| Formula | Space group | Method | Remark | Result |
|---|---|---|---|---|
| ordered Ta₀.₂₅Nb₀.₇₅O₂ | #10 | SevenNet-0 (machine-learned potential) | without LO-TO splitting | top zone-centre optical mode 600 cm⁻¹ |
| IrCuGa6 | P-6m2 | PET-OMat-S (machine-learned potential) | - | mean atomic volume 16.9 Å³/atom |